DFT results

With ωB97X-D3(BJ), we obtain for the product complex of the gas-phase protolysis Ta((CH3)3CN)(N(CH3)2)3 + HCOOH → Ta((CH3)3CN)(N(CH3)2)2(HCOO) + HN(CH3)2 (singlet state) a Ta-N bond length (bond that breaks during the reaction) of 2.40 angstrom, a MBO of the Ta–N bond that breaks in the reaction of 0.35, a H-O bond length (bond that breaks during the reaction) of 2.47 angstrom, a MBO of the H–O bond that breaks in the reaction of 0.00, a r(Ta–O) for the bond made in the reaction of 2.26 angstrom and a Mayer bond order of the new Ta–O bond made by the reaction of 0.78.